Calculated properties

## hexagonal LiZnSb (P63mc), (10-10) surface, 15.5 Å film
SCAN results
EA: 4.0 eV

## In4NP2As (R3m)
PET-OMat-S (machine-learned potential) results
bulk modulus B: 61 GPa

## Bi2Sb2SeS3Te2 (Pm), isolated sheet, 1-layer slab
HSE06@PBE results
remark: doubtful
EA: 4.4 eV

## α-Bi2Pd (0 1 0), 8.7-Å-thick slab
PW91 results
density of electronic states g(E) within roughly 0.2 eV on either side of the Fermi level: 0.540 states/eV per atom